{"formula": "CdCu2ZnO4", "sg": "P-42m", "xc": "MACE-MPA-0 (machine-learned potential)", "remark": "doubtful: the cell and its end members may not have kept one structure", "energy of mixing from Cd3ZnO4 and Cu3ZnO4 in the P-43m structure [meV/atom]": 18.17}